We ran harmonic transition-state theory on rev-vdW-DF2 on the reaction Ru(CH$_2$CHCH$_2$)$_2$* + O* → Ru(CH$_2$CHCH$_2$)(CH$_2$CCH$_2$)* + OH* on the Ru(0001) surface (remark: this method missed its lab check on barriers; the barrier may be far too high, as the path may not begin at the reactant's lowest pose) and found that its log10 of the forward rate constant in site⁻¹ s⁻¹ at 200 °C and unit coverages is -5.5, its log10 of the forward rate constant in site⁻¹ s⁻¹ at 300 °C and unit coverages is -2.1, its log10 of the forward rate constant in site⁻¹ s⁻¹ at 400 °C and unit coverages is 0.2 and its common logarithm of the rate constant of the back reaction in s⁻¹ per site, at 300 °C and unit coverages is 0.1.
When the elementary step NH$_3$* → NH$_2$* + H* on Mo(110) precovered with 1.7 cyclopentadienyl groups per nm² (A = 1.75 nm²) is calculated with harmonic transition-state theory on r²SCAN+rVV10//rev-vdW-DF2 (remark: the same calculation in rev-vdW-DF2 missed its lab check on clean surfaces' barriers), the base-10 logarithm of the forward reaction rate constant in s⁻¹ at 200 °C is 5.7, the base-10 logarithm of the forward reaction rate constant in s⁻¹ at 300 °C is 6.8, the base-10 logarithm of the forward reaction rate constant in s⁻¹ at 400 °C is 7.6 and the common logarithm of the rate constant of the back reaction in s⁻¹ per site, at 300 °C and unit coverages is -2.2.
We ran harmonic transition-state theory on optB88-vdW//rev-vdW-DF2 on dissociation of adsorbed Rh(CF$_3$C(O)CC(CF$_3$)O)(CO)$_2$ into adsorbed Rh(CO)$_2$ and adsorbed CF$_3$C(O)CC(CF$_3$)O on Rh(111) (remark: the same calculation in rev-vdW-DF2 missed its lab check on barriers; the barrier may be far too high, as the path may not begin at the reactant's lowest pose) and found that its base-10 logarithm of the forward reaction rate constant in s⁻¹ at 200 °C is 6.4, its base-10 logarithm of the forward reaction rate constant in s⁻¹ at 300 °C is 7.7, its base-10 logarithm of the forward reaction rate constant in s⁻¹ at 400 °C is 8.6 and its common logarithm of the rate constant of the back reaction in s⁻¹ per site, at 300 °C and unit coverages is 8.1.